{"compound": "pseudowollastonite (CaSiO3)", "space_group": "C2/c", "system": "substitutional F impurity at the O site, site 8f at 0.15 0.15 0.19, in the growth that favours it most", "method": "r²SCAN with HSE06 band edges", "formation energy with Fermi level in mid gap [eV]": 0.11}
{"compound": "La2GaN3", "space_group": "C2/c", "system": "N-on-Ga antisite, in equilibrium with the phases into which the crystal would decompose", "method": "r²SCAN with HSE06 band edges", "formation energy with Fermi level in mid gap [eV]": 4.86}
{"compound": "B4 ZnO", "system": "substitutional Li impurity at the Zn site, in the growth that favours it most", "method": "r²SCAN with HSE06 band edges", "remark": "further charges may be stable", "formation energy with Fermi level in mid gap [eV]": 0.76}
{"compound": "Ta2W2O11", "space_group": "R-3m", "system": "O vacancy, site 18h at 0.16 0.84 0.08, in the growth that favours it most", "method": "r²SCAN+rVV10 with HSE06 band edges", "remark": "further charges may be stable", "formation energy with Fermi level in mid gap [eV]": 0.86}
{"compound": "CdIn4P4Se", "space_group": "R3m", "system": "P on Se's site, in the growth that favours it most", "method": "r²SCAN+rVV10 with HSE06 band edges", "formation energy with Fermi level in mid gap [eV]": 0.45}
{"compound": "3R-AgInO2", "system": "Ag interstitial, in equilibrium with the phases into which the crystal would decompose", "method": "r²SCAN with HSE06 band edges", "formation energy with Fermi level in mid gap [eV]": 1.13}
{"compound": "novgorodovaite (Ca2(C2O4)Cl2·2H2O)", "system": "substitutional F impurity at the O site, site 4h at 0 0.19 0.5, in equilibrium with the phases into which the crystal would decompose", "method": "r²SCAN with HSE06 band edges", "formation energy with Fermi level in mid gap [eV]": 2.19}
{"compound": "SrCaNF", "space_group": "R3m", "system": "Li on Sr's site, in the growth that favours it most", "method": "r²SCAN with HSE06 band edges", "remark": "further charges may be stable", "formation energy with Fermi level in mid gap [eV]": 0.67}
{"compound": "K3AlP2", "space_group": "P-1", "system": "K vacancy, site 2i at 0.33 0.62 0.48, in the growth that favours it most", "method": "r²SCAN+rVV10 with HSE06 band edges", "remark": "further charges may be stable", "formation energy with Fermi level in mid gap [eV]": 0.48}
{"compound": "MgAl2S4", "space_group": "R-3m", "system": "Al interstitial, in the growth that favours it most", "method": "r²SCAN+rVV10 with HSE06 band edges", "remark": "further charges may be stable", "formation energy with Fermi level in mid gap [eV]": 1.22}
{"compound": "AsO2", "space_group": "Pnma", "system": "H interstitial, in the growth that favours it most", "method": "r²SCAN+rVV10 with HSE06 band edges", "formation energy with Fermi level in mid gap [eV]": 1.22}
{"compound": "CaIr2P2", "space_group": "P3_221", "system": "H interstitial, in the growth that favours it most", "method": "r²SCAN with HSE06 band edges", "remark": "further charges may be stable", "formation energy with Fermi level in mid gap [eV]": 1.27}